Calculated properties

At the r2SCAN on HSE06 geometries level, Mn on Al's site in wurtzite AlN (P63mc) (charge +1, spin 3/2, about Cs symmetry, nucleus: Al with 4 N at 1.87 to 1.94 Å, 3.11 Å from the atom with the most spin, mean of 2 alike) (remark: the isotropic part lacks core polarization) shows an isotropic ²⁷Al hyperfine coupling a of 6.88 MHz and an axial ²⁷Al hyperfine coupling b (A∥ = a + 2b) of 0.94 MHz.

According to r2SCAN on HSE06 geometries, a technetium substitutional on aluminum (Tc(Al)) in α-Al2O3 (charge +3, spin 1/2, about C1 symmetry, nucleus: Al with 6 O at 1.81 to 2.08 Å, 3.61 Å from the atom with the most spin) (remark: the isotropic part lacks core polarization) has an isotropic ²⁷Al hyperfine coupling a of 6.50 MHz and an axial ²⁷Al hyperfine coupling b (A∥ = a + 2b) of 1.30 MHz.